{"compound": "C2H6 adsorbed on hydroxylated monoclinic HfO2(001), with 7.6 bridging OH per nm²", "system": "coverage 0.95 per nm², intact", "method": "r²SCAN+rVV10", "closest nonbonded contact between adsorbate H and surface Hf [angstrom]": 2.87, "largest change in C–H bond distance upon adsorption [angstrom]": 0.006, "largest C-C bond length change, adsorbed minus free molecule [angstrom]": -0.001}